| Crystal | Symmetry | Case | Theory | Remark | Lowest optical phonon at the zone centre (negative if imaginary) [cm⁻¹] |
|---|---|---|---|---|---|
| C10Br8 | P2_1/c, no. 14 | - | rVV10 | - | 20.66 |
| GaIn3Ba2O8 | P3, no. 143 | - | PBEsol | - | -138.4 |
| Cu7Pt5 | Cmmm, no. 65 | - | r2SCAN | - | 49.17 |
| C14H24N2NiO15P4 | C2/c, no. 15 | under 1 GPa | rVV10 | - | 49.31 |
| AuIr3 | R-3m, no. 166 | - | PET-OMat-S (machine-learned potential) | - | 53.09 |
| CuCN2 | P63/mmc | - | PET-OMat-S (machine-learned potential) | - | 67.07 |
| CuAuLa2 | Pmc2_1, no. 26 | - | PET-MAD-S 1.6 (machine-learned potential) | doubtful: it relaxed to a cell whose proportions differ from the given one's by over 8% | 47.95 |
| SbCl5 (antimony pentachloride) | P2_1/c, no. 14 | under 4 GPa | LDA | - | 38.49 |
| Al5Ni2Mn | I4/mmm, no. 139 | - | MACE-MPA-0 (machine-learned potential) | - | 120.7 |
| Sc2AsSb | R-3m | - | SevenNet-l3i5 (machine-learned potential) | - | 97.11 |
| ZnPd4La | F-43m, no. 216 | - | SevenNet-0 (machine-learned potential) | - | -33.65 |
| Sr2SnSb2 | Immm | - | PET-OMAD-S (machine-learned potential) | - | 63.45 |